Computed values

TiPt$_6$Pd (#123) (at 5 GPa) was studied in HSE06 hybrid DFT, where its D(E) averaged from about 0.2 eV below to about 0.2 eV above E$_F$ equals 0.656 states/eV per atom.